Computed values

amorphous In-Ga-Zn oxide (In:Ga:Zn = 1:1:4), O atom (bonded to 1 In and 3 Zn; 3.34 Å from the defect) at an O vacancy (charge +2; the missing O was bonded to 1 In and 3 Zn; nearest metals Zn at 2.4 Å, Zn at 2.4 Å, Zn at 2.4 Å, In at 2.6 Å and Zn at 3.1 Å) by LAK on r²SCAN geometries (remark: such values missed their lab check; a learned potential made the glass; includes a lasting rearrangement of the glass) -> quadrupole coupling C_Q of ¹⁷O -2.27 MHz
methylated amorphous SiO2 as a model for SiOCH, with 2.8 Si–CH3 nm⁻² and 1.4 OH nm⁻², reaction O-H* + Ru(chd)(CO)3 → O-Ru(CO)3(chd·H)* (Ru(chd)(CO)3 = tricarbonyl(1,3-cyclohexadiene)ruthenium) at a full inhibitor layer of (dimethylamino)trimethylsilane (bound by SiMe3(NMe2) + H* → SiC3H9* + C2H7N; 0.7 per nm²), 1.45 nm² supercell, gas pressure 10 Pa by transition-state theory on r²SCAN+rVV10 (remark: not checked against measurements; from a constrained structure, not a true saddle; one patch of a glass that a learned potential made; the final products' energy is unknown; the slab may have a lower form; with estimated vibrations) -> log10 of the net rate per site in s⁻¹, ignoring competing reactions (150 °C) -43.3, log10 of the net rate per site in s⁻¹, ignoring competing reactions (250 °C) -35.5, log10 of the net rate per site in s⁻¹, ignoring competing reactions (350 °C) -30.2